{"formula": "cubic RbK2P (rubidium potassium phosphide)", "sg": "No. 225", "xc": "PBEsol+D3(BJ)-ATM", "static dielectric constant κ": 15.4}
{"formula": "hexagonal BaZnOPo", "sg": "No. 186", "xc": "GGA-PBEsol", "remark": "doubtful: two programs disagree under PBEsol", "static dielectric constant κ": 14.0}
{"formula": "tetragonal NaMgAsO4", "sg": "No. 82", "xc": "GGA-PBEsol", "static dielectric constant κ": 5.1}
{"formula": "CdZn4S5", "sg": "R3m", "xc": "GGA-PBEsol", "static dielectric constant κ": 9.2}